Simulation summary

| crystal | space group | case | functional | remark | result |
|---|---|---|---|---|---|
| Ga diffusing along the Σ7 (321) grain boundary with symmetric tilt about [-111] in face-centred cubic Au | - | - | DFT-PBEsol | the same calculation in r2SCAN missed its lab check | Em(Ga_Au–V_Au) along [-111] 0.63 eV; Em(Ga_Au–V_Au) along [1-45] 0.63 eV; Em of the Ga interstitial/interstitialcy along [-111] 0.81 eV; Em of the Ga interstitial/interstitialcy along [1-45] 0.87 eV |
| gas-phase dissociative ionization e⁻ + GeHMeCl → GeHCl + CH3⁺ + 2 e⁻ | - | - | B2GP-PLYP-D3(BJ)//ωB97X-D3(BJ) | not checked against measurements | thermochemical threshold Eth(0 K) 11.53 eV |
| clean RuAl(110) | - | surface Al atom (bonded to 6 Ru and 3 Al, and to F of the adsorbate; level with the adsorbate-free surface's top heavy atom) beside reacted SiF4 (split into F3Si (on Ru) and F (on Al and Ru)), surface coverage 1.00 nm⁻² | r2SCAN ΔSCF on r2SCAN+rVV10 geometries | its lab check passed, but had no case like this; its calibration, in a metal, may not carry over; other products may be lower | BE(Al 2p3/2) relative to the Fermi edge with single-line experimental calibration 72.40 eV |
| RuO4* dissociation to RuO3* + O* on H/Ru(0001) with 7.9 H atoms/nm² | - | periodic surface cell of 1.02 square nanometres | rev-vdW-DF2 | this method missed its lab check on clean surfaces' barriers; an adsorbed state may be short-lived; it may split as it lands; no saddle, as the path falls straight to the products; the top lies below the separated reactants or products | top of the proposed energy profile, referenced to the adsorbed reactant -0.09 eV |
| (10-12)[1-210] symmetric tilt grain boundary in hcp Os | - | - | DFT-PBEsol | the same calculation in r2SCAN missed its lab check | grain-boundary energy, γGB 1.334 J/m2 |
| amorphous In-Ga-Zn-O (In:Ga:Zn = 4:1:1) | - | O atom (bonded to 3 In and 1 Zn; 2.89 Å from the defect) at interstitial H (charge -1; as H on metal; nearest metals Zn at 1.7 Å, In at 2.3 Å, In at 2.4 Å, In at 2.5 Å and In at 3.0 Å) | LAK on r2SCAN geometries | such values missed their lab check; a learned potential made the glass; usually not the lowest form at this charge; includes a lasting rearrangement of the glass | ¹⁷O quadrupole coupling C_Q (eQV_zz/h) 2.33 MHz |
| bare Co(0001) surface | - | C atom (in C4H10Ga; bonded to 3 H and C; one of 2 alike) of reacted GaEt3 (split into C4H10Ga (on Co) and C2H5 (on Co)), surface coverage 1.19 nm⁻² | RPBE ΔSCF on r2SCAN+rVV10 geometries | its lab check passed, but had no case like this; other products may be lower | BE(C 1s) relative to the Fermi edge with single-line experimental calibration 284.44 eV |
| (010) surface of fluorinated β-Ga2O3, 11.6 F atoms/nm² | - | reaction Ga* + 3 F* + SiCl4(g) → Ga vacancy + GaF2Cl(g) + SiFCl3(g) at a top Ga atom (originally bonded to 3 F and 2 O), in-plane supercell area: 1.37 nm2 | ωB97M-V//r2SCAN+rVV10 | r2SCAN+rVV10 missed its lab check on which materials etch; the surface is metastable, as it has a lower form | total reaction energy per atom removed 3.95 eV |
| aqueous conversion of [Ga(H2PO4)(OH)(H2O)4]⁺ (octahedral, singlet, ligand bound by 1 phosphoryl O, protonated at phosphoryl O ×2) to [Ga(HPO4)(H2O)4]⁺ (octahedral, singlet, ligand bound by 2 phosphoryl O, protonated at phosphoryl O) | - | balanced by liquid water; ligand, in any protonation state: phosphate | ωB97M-V/SMD//B3LYP-D4 with no outer waters | not checked against measurements | change in standard Gibbs free energy at 25 °C 19.3 kJ/mol |
| the gas-phase dissociation InBr2⁻ → InBr⁻ + Br | - | - | ωB97M-V//ωB97X-D3(BJ) | not checked against measurements | dissociation energy at 0 K 4.15 eV |
| TiSi | Pnma | (110) surface, outer planes as cut: Si/Ti/Ti/Si at depths of 0.0/0.4/0.9/1.3 Å, axes: 6.5 × 3.6 × 5.0 Å | optB88-vdW//rev-vdW-DF2 | not checked against measurements | work function 4.50 eV |
| aqueous cleavage of the Si-N bond of SiH(NH2)2-NHSiH3 (a cluster model of hydrogen-rich nitride or polysilazane) by F⁻ | - | 3 added explicit waters, c(etchant) = 1 mol/L, along the associative path | DLPNO-CCSD(T)/CBS//B3LYP-D4 plus ωB97M-V/SMD solvation | this method missed its lab check | ΔGRC relative to isolated reactants (T = 25 °C) 28.2 kJ/mol; activation free energy from the separated reactants to the first transition state (Si–F bond formation) at 25 °C 56.5 kJ/mol; ΔG(INT1, adduct) at 25 °C relative to separated reactants 36.0 kJ/mol; Gibbs free energy change from the isolated reactants to the second transition state (hydrogen transfer) at 25 °C 69.4 kJ/mol; free energy of intermediate 2 (an adduct) with respect to the isolated reactants at 25 °C 67.7 kJ/mol; free energy at 25 °C of the third activated complex (cleavage of the Si-N bond) with the separated reactants taken as zero 74.5 kJ/mol |
| pristine C54-TiSi2(001) | - | tricarbonyl(trimethylenemethane)ruthenium adsorbed on a full inhibitor layer of pyridine (bound by pyridine → C5H4N* + H*; 3.8 per nm²), less one molecule per cell,, supercell area 1.57 nm², p_gas = 10 Pa | transition-state theory on rev-vdW-DF2//r2SCAN+rVV10 | not checked against measurements; the slab has a lower form; with estimated vibrations | log10 θeq of the intact molecule at 250 °C, neglecting reactions -9.0 |
| diamond cubic Si | Fd-3m | Al on Si's site, charge -1, Td symmetry | RPBE at r2SCAN's lattice | - | mean Al–Si distance over 4 neighbors of the defect Al atom in a 64-site cell with one k-point 2.409 Å |
| polar Pca2₁ phase of HfO2 with 6.25 cat.% Al and 6.25 cat.% Ta | - | zero external stress, one special quasi-random Hf28Al2Ta2O64 cell, domain-wall-free switching with interchange of the spacer and polar layers | DFT-r2SCAN | the same calculation in r2SCAN+rVV10 missed its lab check; real films switch at far lower fields | intrinsic Ec from the steepest slope of the path (forward) 15.9 MV/cm; ideal coercive field from the steepest point of the switching energy profile, backward 15.7 MV/cm |
| amorphous SiO2 with 4.1 OH per nm² | - | RuO4 adsorbed on a full inhibitor layer of benzotriazole (bound by benzotriazole + OH* → C6H4N3* + H2O; 2.1 per nm²), less one molecule per cell,, 1.45 nm² cell | transition-state theory on optB88-vdW//r2SCAN+rVV10 | not checked against measurements; one patch of a glass that a learned potential made; the reference layer relaxed to a lower form; the slab has a lower form; with estimated vibrations | Arrhenius desorption activation energy of the intact molecule at 250 °C 0.46 eV; log10 of the first-order rate constant for molecular desorption in s⁻¹ at 150 °C 9.9; log10 of the first-order rate constant for molecular desorption in s⁻¹ at 250 °C 11.0; log10 of the first-order rate constant for molecular desorption in s⁻¹ at 350 °C 11.7 |